DFT results

cubic In3S4 (space group P-43m) by PET-OMat-S (machine-learned potential) -> lowest q = 0 optical phonon frequency ν_opt (minus sign if imaginary) 61.25 1/cm
tetragonal Ni2AgCu3 (space group P4/mmm) by PBEsol -> lowest q = 0 optical phonon frequency ν_opt (minus sign if imaginary) 89.96 1/cm
C38H22 (space group P21/c), at 1 GPa by r2SCAN+D3(BJ) -> lowest q = 0 optical phonon frequency ν_opt (minus sign if imaginary) 36.88 1/cm
tetragonal ordered Ta0.5Nb0.5Sn2 (space group I422) by PBEsol -> lowest q = 0 optical phonon frequency ν_opt (minus sign if imaginary) 91.71 1/cm
orthorhombic NaCaClBr2 (space group Cmcm) by PBEsol -> lowest q = 0 optical phonon frequency ν_opt (minus sign if imaginary) 28.13 1/cm
Ti3CrAl2C2 (space group P3m1) by SevenNet-0 (machine-learned potential) -> lowest q = 0 optical phonon frequency ν_opt (minus sign if imaginary) 69.45 1/cm
tetragonal CsSrBi (space group P4/nmm) by PBEsol+D3(BJ) -> lowest q = 0 optical phonon frequency ν_opt (minus sign if imaginary) 40.19 1/cm
rhombohedral RuCo3Ni3 (space group R3m) by PET-OMat-S (machine-learned potential) -> lowest q = 0 optical phonon frequency ν_opt (minus sign if imaginary) 65.90 1/cm
cubic ZrFeCoIn (space group F-43m) by PBEsol -> lowest q = 0 optical phonon frequency ν_opt (minus sign if imaginary) 199.0 1/cm
trigonal Ba2CN2H2 (space group P-3m1) by rev-vdW-DF2 -> lowest q = 0 optical phonon frequency ν_opt (minus sign if imaginary) 43.02 1/cm
Ti3MoPb2 (space group Cmmm) by PBEsol -> lowest q = 0 optical phonon frequency ν_opt (minus sign if imaginary) 79.00 1/cm
orthorhombic CoPdAs (space group Pnma) by LDA -> lowest q = 0 optical phonon frequency ν_opt (minus sign if imaginary) 96.33 1/cm
hexagonal Y3RuTl3Ge2 (space group P-62m) by PET-MAD-S 1.6 (machine-learned potential) -> lowest q = 0 optical phonon frequency ν_opt (minus sign if imaginary) 71.64 1/cm
orthorhombic titanium monosilicide (space group Cmmm) by PET-OMat-S (machine-learned potential) -> lowest q = 0 optical phonon frequency ν_opt (minus sign if imaginary) 143.6 1/cm
L10 NiFe (space group P4/mmm), +2.25% uniaxial strain along [110], other dimensions held by r2SCAN -> lowest q = 0 optical phonon frequency ν_opt (minus sign if imaginary) 200.8 1/cm
trigonal TiMo3V2N6 (space group P3m1) by PET-OMat-S (machine-learned potential) -> lowest q = 0 optical phonon frequency ν_opt (minus sign if imaginary) 96.32 1/cm
triclinic Fe3Co6Ni2Pd4 (space group P1) by EAM (force field) -> lowest q = 0 optical phonon frequency ν_opt (minus sign if imaginary) 60.79 1/cm
Hf4B2GeZn (space group P-6m2) by HSE06 -> lowest q = 0 optical phonon frequency ν_opt (minus sign if imaginary) 37.33 1/cm
Sn2CoNi9 (space group P4/mmm) by MACE-MPA-0 (machine-learned potential) -> lowest q = 0 optical phonon frequency ν_opt (minus sign if imaginary) 89.17 1/cm
trigonal KCdInCl6 (space group P312) by PBEsol -> lowest q = 0 optical phonon frequency ν_opt (minus sign if imaginary) 50.24 1/cm, mean electronic dielectric constant ε∞ 2.905, directionally averaged long-wavelength refractive index 1.704, extraordinary minus ordinary refractive index -0.119
monoclinic ordered RuSi0.5Ge0.5 (space group P21) by PET-OMat-S (machine-learned potential) -> lowest q = 0 optical phonon frequency ν_opt (minus sign if imaginary) 122.3 1/cm
orthorhombic ordered Mg0.5Zn0.5LaSn (space group Immm) by HSE06 -> lowest q = 0 optical phonon frequency ν_opt (minus sign if imaginary) 37.37 1/cm
triclinic C8H12O4 (space group P-1), under 2 GPa pressure by PET-OMat-S+D3(BJ) (machine-learned potential) -> lowest q = 0 optical phonon frequency ν_opt (minus sign if imaginary) 105.0 1/cm
HfTiN (space group P4/nmm) by PET-OMat-S (machine-learned potential) -> lowest q = 0 optical phonon frequency ν_opt (minus sign if imaginary) 127.8 1/cm